First-principles data

WSeS (P-3m1), (0001) surface, ending in Se over W; r2SCAN+rVV10; cleavage energy per unit area: 25.2 meV/Å²; tensile surface stress τ averaged over in-plane directions: 0.0 N/m